Computed values

With one-shot HSE06 on r²SCAN+rVV10 orbitals and geometries, we obtain for a free-standing (100) slab of polar orthorhombic (Pca21) Hf0.5Zr0.5O2 with 6 cation layers (spontaneous polarization along c, Hf and Zr on alternating atomic planes, substitutional NH on O sites at 1 per 26 Å² of each surface) (remark: not checked against measurements; sensitive to the arrangement of H; the k-mesh can miss a band edge) an IE (positive polar face) of 6.10 eV, an ionization potential of the negatively polarized surface of 6.32 eV, an EA of the positively polarized surface of 2.08 eV, an EA of the negatively polarized surface of 2.30 eV and a theoretical band gap (counting any surface states) of 4.02 eV.

With one-shot HSE06 on r²SCAN+rVV10 orbitals and geometries, we obtain for a free-standing (001) film of 6 cation layers cut from monoclinic (P21/c) ZrO2 (with 1 × (O replaced by 2 F) on each face per 27 Å² cell) (remark: not checked against measurements; the k-mesh can miss a band edge) a mean ionization potential (IP) of the top and bottom surfaces of 8.38 eV, a mean of the top- and bottom-surface EAs of 3.07 eV and a theoretical band gap (counting any surface states) of 5.31 eV.

With r²SCAN+rVV10, we obtain for a free-standing (100) slab of polar orthorhombic (Pca21) HfO2 with 6 cation layers (clean slab at +3% equibiaxial strain, polar axis along [001]) (remark: not checked against measurements; it may have no barrier to the lower form; only metastable; the k-mesh can miss a band edge) a mean ionization potential (IP) of the top and bottom surfaces of 7.42 eV, a mean of the top- and bottom-surface EAs of 2.98 eV and a theoretical band gap (counting any surface states) of 4.44 eV.